First-principles data

Formula  Space group  System  Theory  Mn defect site moment along the supercell's total magnetic moment [μ_B]
ruthenium aluminide  Pm-3m, cubic  point defect Mn_{Ru}  RPBE  3.10